First-principles data

crystal, symmetry, case, functional, remark, result
"F-doped amorphous In-Ga-O (one F_O, In:Ga = 3:1)", -, "at an O site with original bond lengths of 1.84 and 1.88 Å (Ga–O) and 2.18 Å (In–O), EF at the CBM, relative to ½F2 and ½O2", HSE06 (relaxed in HSE06), a learned potential made the glass; not checked against measurements; one site in one model, formation energy of the defect in the +1 charge state -0.43 eV; formation energy of the defect in the -1 charge state 1.16 eV
CH2NCH2CH2N(a) → CHNCH2CH2N(a) + H(a) on NiAl(110)-Al/Ni, -, -, r2SCAN+rVV10//rev-vdW-DF2, the same calculation in rev-vdW-DF2 missed its lab check, barrier height from the adsorbed reactant to the transition state 0.81 eV
gaseous Mo(iPr)Cl5⁻, -, "doublet, anion of: pentachloro(isopropyl)molybdenum", ωB97X-D3(BJ), -, minimum Hirshfeld spin population on any Cl atom 0.00; maximum Hirshfeld spin population on a single Cl atom 0.06
acid dissociation [Cu(C4H4O6)(H2O)3] ⇌ [Cu(C4H3O6)(H2O)3]⁻ + H⁺ in water, -, "ligand, in any protonation state: L-tartrate", PBE0-D3(BJ)/SMD//B3LYP-D4 with no outer waters and a literature proton hydration energy, the same calculation in ωB97M-V/SMD missed its lab check; the method's mean absolute error on like measurements is 4.1 log units, negative base-10 logarithm of the acid dissociation constant at 25 °C 9.7
gas-phase W(CO)3(NH3) fragmentation yielding W(CO)2(NH3) and CO, -, -, PBE0-D3(BJ)//ωB97X-D3(BJ), not checked against measurements, bond dissociation energy D_0 3.11 eV
pristine Mo(110) surface, -, "reaction SiMe3(NMe2) → SiMe3* + NMe2* (dissociative adsorption), periodic surface cell, 1.12 nm²", r2SCAN+rVV10, -, zero-point vibrational contribution to ΔE_ads in the pre-reaction state -0.02 eV; difference in zero-point energy between the product and the separated reactants (product minus reactants) -0.07 eV
a-InGaZnO4 cooled at a rate of 3 × 10¹² K/s, -, "O atom (bonded to 1 In, 1 Ga and 1 Zn; 3.03 Å from the defect) at an O vacancy holding one H (charge -1; as H on metal; the missing O was bonded to 1 In, 1 Ga and 2 Zn; nearest metals Ga at 1.7 Å, Zn at 1.9 Å, In at 2.4 Å, Zn at 2.5 Å and Ga at 3.5 Å)", LAK on r2SCAN geometries, "such values missed their lab check; a learned potential made the glass; it may ionize in a larger cell; metals trap two of the electrons, and in HSE06 such forms are almost never as stable as charge +1", ¹⁷O quadrupole coupling C_Q (eQV_zz/h) 4.62 MHz
pristine GaN(10-10), -, "etch step *NH2 + *NH → *N + NH3(g) (NH3 forming from NH2 and a neighbouring NH; once the site has reacted with 3 HF), supercell cross-section 0.99 nm²", r2SCAN+rVV10, not checked against measurements; the initial surface may have a lower form, "reaction energy to separated products 4.48 eV; reaction energy (to the adsorbed products, before desorption) 2.49 eV"
gas-phase abstraction from SiH2Cl2 by atomic oxygen to form SiHCl2 and OH, -, -, transition-state theory with Eckart tunneling on PBE0-D3(BJ)//ωB97X-D3(BJ), -, log10 k_HPL at 100 °C (k in cm³/molecule/s) -9.9; log10 k_HPL at 200 °C (k in cm³/molecule/s) -10.2; log10 k_HPL at 300 °C (k in cm³/molecule/s) -10.3; log10 k_HPL at 400 °C (k in cm³/molecule/s) -10.4
quartz (silicon dioxide), "P3221, #154", "Na interstitial (Na_i), spin state with total moment 0 μB for defect charge +1 and 1 μB for defect charge 0", DFT-HSE06, one charge is never the lowest (negative U), ε(+/0) − Ev 7.41 eV; Ec − ε(+/0) 0.42 eV
cubic dysprosia, -, B-for-O substitution (B_O), DFT-HSE06, an unsure finite-size correction; the host's gap may be too narrow; 4f levels left out, ε(5+/4+) − Ev 2.40 eV; Ec − ε(5+/4+) 3.07 eV
ReS2 + S⁺ + 2e⁻ channel in the electron ionization of gas-phase ReS3, -, -, ωB97M-V//ωB97X-D3(BJ), not checked against measurements, thermochemical threshold Eth(0 K) 15.15 eV